Task: estimate the HSE result for a neutral Cu interstitial in Au7CuIn2Sb2 (C2/m) (24-atom cell) (remark: doubtful: the cells may differ in a second way, such as a distortion that only some of them made, so their differences needn't come from the stated change).
Answer: density of states within about 0.4 eV of the Fermi energy 0.310 states/eV per atom

Q: What does LDA give for a neutral C monovacancy (v$_{C}$) (next to 6 Ti) in Ti$_6$VMoC$_4$ (#160) (24-site supercell)?
A: The density of states within about 0.4 eV of the Fermi energy is 0.881 states/eV per atom.

Q: What does SG4 give for Sb replacing Se (SbSe) in Mg$_2$SeTe (#123) (25% Sb doping)?
A: The calculated E$_{LUMO}$ − E$_{HOMO}$ is 0.000 eV.

Task: estimate the HSE result for the (1 0 0) surface of SrMgSn (#62) (d$_{slab}$ = 16.2 Å).
Answer: calculated E$_g$ 0.17 eV

Q: What does HSE give for the (1 0 0) surface of ZrRuPdGa (#119) (d$_{slab}$ = 4.2 Å) (remark: doubtful: it includes the strain energy of another functional's geometry)?
A: The surface energy is 1.74 J m⁻².

When Ti2GaN (P63/mmc) is measured, a = 3.003 Å (hexagonal).
Task: estimate the r²SCAN result for Ti2GaN (P63/mmc).
Answer: unit-cell parameter a 2.997 Å and c 13.26 Å

Task: estimate the r2SCAN+SOC result for Hg replacing Al (HgAl) (11-fold site) in δ-Al$_3$Ni$_2$ (#164) (1 out of 18).
Answer: density of states within about 0.4 eV of the Fermi energy 0.292 states/eV per atom

Q: What does r²SCAN give for ZrPd$_{14}$Au (#123)?
A: The density of states within about 0.4 eV of the Fermi energy is 1.147 states/eV per atom.